[PBEsol] Ir monovacancy diffusion within the plane of the Σ3(111)[1-10] STGB in IrAl (CsCl prototype) (remark: not checked against measurements): defect segregation energy, E_seg, from the IrAl bulk to the boundary (negative for attraction) = 1.22 eV